Computed values

When a Si dangling bond (backed by two Si and one O) with B in place of the Si near the interface of Al2O3 on Si(001) (bottom interface Si(001)/Al$_2$O$_3$, no. 2, 0.6 Å on the Si side) is calculated with HISS (remark: one site in one model; not checked against measurements), the passivation reaction energy (negative if exothermic) exchanging atoms with α-rhombohedral B and Si (Fermi level at mid-gap of Si) is -0.22 eV.